First-principles data

| crystal | symmetry | case | method | surface energy [J/m²] |
|---|---|---|---|---|
| tin ditelluride (SnTe₂) | Pbca, no. 61 | (010) facet, Te-terminated, with Sn beneath | r²SCAN+rVV10 | 0.20 |